First-principles data

At the r2SCAN level, the (100) surface of Ir2CoZn (I-4m2) (3.7 Å film) shows a net moment of 0.43 μB per atom. According to r2SCAN, a (100)-oriented surface of monoclinic Fe4ZnGa (C2/m) (film 7.0 angstroms in thickness) (remark: doubtful: the cells may differ in a second way, such as a distortion that only some of them made, so their differences needn't come from the stated change) has a net moment of 1.70 μB per atom. According to HISS, a (110)-oriented slab of ZrCu2In (approximately 9 Å thick, with Co on the outermost Cu sites) (remark: doubtful) has a net moment of 0.37 μB per atom. According to HSE06, tetragonal WMn2Ga (P4/mmm) has a net moment of 1.36 μB per atom. At the r2SCAN level, the (100) surface of GdCuO3 (Pnma) (9.4 Å film) shows a net moment of 1.40 μB per atom. According to HSE06, cubic CrFe4Rh (F-43m) has a net moment of 2.72 μB per atom. At the PBEsol level, a (010)-oriented surface of orthorhombic Zr3TiVN5 (Imm2) (film 6.7 angstroms in thickness) (remark: not the ground state) shows a net moment of 0.00 μB per atom. According to r2SCAN, a (010)-oriented surface of orthorhombic Ru3Co2Cu (Amm2) (film 7.9 angstroms in thickness) has a net moment of 0.92 μB per atom. At the HSE12 level, tetragonal Sr2Cu2CoO2S2 (I4/mmm) shows a net moment of 0.33 μB per atom. At the PBEsol level, monoclinic Co5IrCu2Al6 (Pm) shows a net moment of 0.40 μB per atom. At the HSE06 level, hexagonal MnNiSn (P63/mmc) shows a net moment of 1.40 μB per atom. At the PBEsol level, a (10-10)-oriented surface of hexagonal ScCo2 (P63/mmc) (film 12.4 angstroms in thickness) shows a net moment of 0.57 μB per atom. At the PBEsol+SOC level, LaTiGe (P4/nmm) (remark: doubtful) shows a net moment of 0.04 μB per atom. At the vdW-DF2 level, MgY2CoO6 (R-3) shows a net moment of 0.10 μB per atom. According to HSE06, a (110)-oriented surface of tetragonal Fe4Pt3Ni (P4/mmm) (film 3.8 angstroms in thickness) (remark: doubtful: the cells may be in different spin or electronic states, so their differences needn't come from the stated change) has a net moment of 1.92 μB per atom. According to r2SCAN+rVV10, a (110)-oriented surface of tetragonal Ti2CoCu (P4mm) (film 8.6 angstroms in thickness) (remark: doubtful) has a net moment of 0.08 μB per atom. According to HSE06, Co4Ru3Ni (P-4m2) has a net moment of 1.46 μB per atom. At the r2SCAN level, tetragonal CrPd2Ag (P4/mmm) shows a net moment of 0.94 μB per atom. At the r2SCAN level, a (100)-oriented surface of tetragonal Ti3Au4 (I4/mmm) (film 8.4 angstroms in thickness) shows a net moment of 0.28 μB per atom. At the HSE06 level, a (110)-oriented surface of tetragonal CoNi2Cu (P4/mmm) (film 5.2 angstroms in thickness) (remark: doubtful: the cells may be in different spin or electronic states, so their differences needn't come from the stated change) shows a net moment of 0.96 μB per atom. According to r2SCAN, orthorhombic La3CeCu2O8 (Amm2) has a net moment of 0.01 μB per atom. According to HSE06, a (100)-oriented surface of tetragonal FePtNi2 (I4/mmm) (film 7.3 angstroms in thickness) (remark: doubtful: the cells may be in different spin or electronic states, so their differences needn't come from the stated change) has a net moment of 1.38 μB per atom. According to TASK, a (0001)-oriented surface of D019 Co3Pt (film 8.2 angstroms in thickness) has a net moment of 1.64 μB per atom. At the r2SCAN level, a (010)-oriented surface of orthorhombic SrNiF4 (Cmc21) (film 21.5 angstroms in thickness) (remark: not the ground state) shows a net moment of 0.33 μB per atom. At the PBEsol level, rhombohedral CoCu2Al4 (R-3m) shows a net moment of 0.09 μB per atom. At the PBEsol level, cubic SmTl3 (Pm-3m) shows a net moment of 1.51 μB per atom. At the r2SCAN level, monoclinic Sc3Al5Ir4Co2Ni2 (Pm) shows a net moment of 0.16 μB per atom. According to HSE06, the (001) surface of GdNi4As2 (P42/mnm) (9.3 Å film) has a net moment of 1.41 μB per atom. According to PBEsol, orthorhombic Pd2Mn2PtNi2 (Amm2) (remark: not the ground state) has a net moment of 1.36 μB per atom. At the PBEsol level, a (11-20)-oriented surface of rhombohedral RbCrF6 (R-3) (film 3.8 angstroms in thickness) shows a net moment of 0.12 μB per atom. According to PBEsol, orthorhombic Fe5Si3 (Cmmm) has a net moment of 0.49 μB per atom. In the lab, Fe5Si3 (D8_8 (Mn5Si3 type), P63/mcm) shows a saturation moment per atom of 0.606 μB (0 K). At the PBEsol level, monoclinic FeCo2Pt3 (Cm) shows a net moment of 1.21 μB per atom.